When interstitial H in amorphous InGaZnO4 of low density (4.75 g/cm³) (charge -1, as a hydroxyl whose O is bonded to Zn at 2.00 Å, In at 2.20 Å, In at 2.36 Å, with the next O 2.39 Å from H) is calculated with r2SCAN (remark: a learned potential made the glass; this method's wavenumbers just missed their lab check), the harmonic O-H stretch wavenumber is 3745 cm-1, the O-H bond length is 0.966 Å and the Bader charge of H is 0.56 e.